First-principles data

| formula | space group | method | bulk modulus [GPa] | measured |
|---|---|---|---|---|
| VSiC2 | R3m | PET-OMat-S (machine-learned potential) | 196 | - |
| BaSrH3NO6 | P-6 | MACE-MPA-0 (machine-learned potential) | 48 | - |
| Si3Ge2Sn | P3m1 | DFT (PBEsol) | 72 | - |
| diamond-cubic Ge | Fd-3m | DFT-LDA | 73 | bulk modulus 77 GPa (experimental reference value) |
| WGeSi | I4mm | SevenNet-l3i5 (machine-learned potential) | 216 | - |
| ordered Ta0.25Nb0.75P | C2 | PET-MAD-S 1.6+D3(BJ) (machine-learned potential) | 173 | - |
| W3Ge2Si4 | C2/m | PET-MAD-S 1.6 (machine-learned potential) | 190 | - |
| TiSiO4 (titanium orthosilicate) | Cmmm | DFT (PBE) | 235 | - |
| SnSe2 (tin diselenide) | Fd-3m | DFT (PBE) | 30 | - |
| ordered In0.2Ga0.6Al0.2P0.4As0.6 | Cm | GFN1-xTB (tight binding) | 65 | - |
| Zr4AlPb | P-6m2 | EAM (force field) | 103 | - |
| PtBi2 (platinum dibismuthide) | I4/mmm | PET-MAD-S 1.6 (machine-learned potential) | 43 | - |
| LaSn2Pb | P4/mmm | MACE-MPA-0 (machine-learned potential) | 53 | - |
| Fe3Co2Ni | P-3m1 | MEAM (force field) | 202 | - |
| Ca4Se3S | Pm-3m | PET-MAD-S 1.6+D3(BJ) (machine-learned potential) | 53 | - |
| ZrMn4Al8 | I4/mmm | PET-OMat-S (machine-learned potential) | 124 | - |
| ordered Ba0.5Sr0.5Pb3 | Fm-3m | PBE+D3(BJ) | 37 | - |
| TaNbP2 | Pc | MACE-MPA-0 (machine-learned potential) | 214 | - |
| ordered Sn0.5Ge0.25Si0.25 | Pmm2 | DFT (PBEsol) | 57 | - |
| In2GaPAs2 | Imm2 | MACE-MPA-0 (machine-learned potential) | 59 | - |
| ordered Cs0.5K0.5B3H3 | F-43m | PET-OMat-S (machine-learned potential) | 7 | - |
| PdNi | C2/m | EAM (force field) | 155 | - |
| YInSc4Al4N10 | P-1 | PET-OMAD-S (machine-learned potential) | 194 | - |
| GeSSe | Cc | PET-OMat-S (machine-learned potential) | 16 | - |